{"compound": "MgGa2Br2Cl6", "space_group": "P-3", "method": "r2SCAN+rVV10", "quadrupole coupling size (Ga) [MHz]": 23.9, "highest NQR line (Ga) [MHz]": 11.9, "field gradient Vzz (Br) [×10²¹ V/m²]": 49.0, "field gradient's asymmetry (Br)": 0.00, "quadrupole coupling size (Br) [MHz]": 366, "highest NQR line (Br) [MHz]": 183}
{"compound": "KNaLaTaO5", "space_group": "P4/nmm", "method": "r2SCAN", "quadrupole coupling size (Na) [MHz]": 1.53, "highest NQR line (Na) [MHz]": 0.765, "field gradient Vzz (La) [×10²¹ V/m²]": 0.65, "field gradient's asymmetry (La)": 0.00, "quadrupole coupling size (La) [MHz]": 3.25, "highest NQR line (La) [MHz]": 0.697}
{"compound": "Pd4Au4In", "space_group": "I4/mmm", "method": "r2SCAN", "quadrupole coupling size (In) [MHz]": 56.6, "highest NQR line (In) [MHz]": 9.43}
{"compound": "BaLaTe4", "space_group": "C2/m", "method": "r2SCAN+rVV10", "quadrupole coupling size (La) [MHz]": 4.77, "highest NQR line (La) [MHz]": 0.993}
{"compound": "LaNiSb", "space_group": "I4_1md", "method": "r2SCAN", "quadrupole coupling size (Ni) [MHz]": 26.3, "highest NQR line (Ni) [MHz]": 13.2, "field gradient Vzz (Sb) [×10²¹ V/m²]": -2.04, "field gradient's asymmetry (Sb)": 0.47, "quadrupole coupling size (Sb) [MHz]": 26.8, "highest NQR line (Sb) [MHz]": 7.74}
{"compound": "Mn2AuGa", "space_group": "P4/mmm", "method": "r2SCAN", "quadrupole coupling size (Ga) [MHz]": 20.1, "highest NQR line (Ga) [MHz]": 10.0}
{"compound": "RbH2SBr", "space_group": "Pmma", "method": "r2SCAN+rVV10", "quadrupole coupling size (H) [MHz]": 0.129, "highest NQR line (H) [MHz]": 0.102, "field gradient Vzz (S) [×10²¹ V/m²]": -19.7, "field gradient's asymmetry (S)": 0.68, "quadrupole coupling size (S) [MHz]": 33.0, "highest NQR line (S) [MHz]": 17.7}
{"compound": "LaNi4CuGa2", "space_group": "R-3m", "method": "r2SCAN", "quadrupole coupling size (Cu) [MHz]": 2.28, "highest NQR line (Cu) [MHz]": 1.14, "field gradient Vzz (Ga) [×10²¹ V/m²]": 5.50, "field gradient's asymmetry (Ga)": 0.00, "quadrupole coupling size (Ga) [MHz]": 22.8, "highest NQR line (Ga) [MHz]": 11.4}
{"compound": "SrInF5", "space_group": "C2/c", "method": "r2SCAN", "quadrupole coupling size (In) [MHz]": 203, "highest NQR line (In) [MHz]": 32.0}
{"compound": "Ba7Zr(BO3)6", "space_group": "R-3", "method": "r2SCAN", "quadrupole coupling size (B) [MHz]": 2.53, "highest NQR line (B) [MHz]": 1.30}
{"compound": "GaAlTe2", "space_group": "P-6m2", "method": "r2SCAN+rVV10", "quadrupole coupling size (Al) [MHz]": 11.9, "highest NQR line (Al) [MHz]": 3.57}
{"compound": "BaCr2AsO10", "space_group": "P-1", "method": "r2SCAN", "quadrupole coupling size (As) [MHz]": 99.4, "highest NQR line (As) [MHz]": 52.3}
{"compound": "CaZnGa", "space_group": "P-6m2", "method": "r2SCAN", "quadrupole coupling size (Zn) [MHz]": 28.2, "highest NQR line (Zn) [MHz]": 8.45, "field gradient Vzz (Ga) [×10²¹ V/m²]": 11.2, "field gradient's asymmetry (Ga)": 0.00, "quadrupole coupling size (Ga) [MHz]": 46.3, "highest NQR line (Ga) [MHz]": 23.1}
{"compound": "Rb3HCl2", "space_group": "P-3m1", "method": "r2SCAN+rVV10", "quadrupole coupling size (Cl) [MHz]": 0.904, "highest NQR line (Cl) [MHz]": 0.452}
{"compound": "barium zinc fluoride (BaZnF4)", "space_group": "Cmc2_1", "method": "r2SCAN", "quadrupole coupling size (Zn) [MHz]": 10.6, "highest NQR line (Zn) [MHz]": 3.03}
{"compound": "KHg2(SO3)Cl3", "space_group": "Cmc2_1", "method": "r2SCAN+rVV10", "quadrupole coupling size (S) [MHz]": 3.46, "highest NQR line (S) [MHz]": 1.87}
{"compound": "Li6CrF12", "space_group": "R-3", "method": "r2SCAN", "quadrupole coupling size (Cr) [MHz]": 2.86, "highest NQR line (Cr) [MHz]": 1.43}
{"compound": "TlBiMgBr6", "space_group": "P-31c", "method": "r2SCAN+rVV10", "quadrupole coupling size (Br) [MHz]": 133, "highest NQR line (Br) [MHz]": 75.4}
{"compound": "NaBi2IrO6", "space_group": "P2_1/c", "method": "r2SCAN", "quadrupole coupling size (Bi) [MHz]": 318, "highest NQR line (Bi) [MHz]": 52.7}
{"compound": "CsAl3(Se2O5)3(SeO3)2", "space_group": "P-62c", "method": "r2SCAN", "quadrupole coupling size (Al) [MHz]": 5.37, "highest NQR line (Al) [MHz]": 1.61}
{"compound": "NaSc2I6", "space_group": "P-31c", "method": "r2SCAN+rVV10", "quadrupole coupling size (I) [MHz]": 297, "highest NQR line (I) [MHz]": 85.0}
{"compound": "KTiVF6", "space_group": "C2/c", "method": "r2SCAN+U", "quadrupole coupling size (Ti) [MHz]": 48.6, "highest NQR line (Ti) [MHz]": 10.3, "field gradient Vzz (V) [×10²¹ V/m²]": 1.30, "field gradient's asymmetry (V)": 0.22, "quadrupole coupling size (V) [MHz]": 1.63, "highest NQR line (V) [MHz]": 0.348}
{"compound": "RuCuAl2", "space_group": "P4/mmm", "method": "r2SCAN", "quadrupole coupling size (Cu) [MHz]": 25.9, "highest NQR line (Cu) [MHz]": 13.0, "field gradient Vzz (Al) [×10²¹ V/m²]": 0.08, "field gradient's asymmetry (Al)": 0.00, "quadrupole coupling size (Al) [MHz]": 0.278, "highest NQR line (Al) [MHz]": 0.083}
{"compound": "NaBiCuBr5", "space_group": "C2/c", "method": "r2SCAN+rVV10", "quadrupole coupling size (Bi) [MHz]": 160, "highest NQR line (Bi) [MHz]": 26.4, "field gradient Vzz (Cu) [×10²¹ V/m²]": 0.90, "field gradient's asymmetry (Cu)": 0.10, "quadrupole coupling size (Cu) [MHz]": 4.80, "highest NQR line (Cu) [MHz]": 2.40}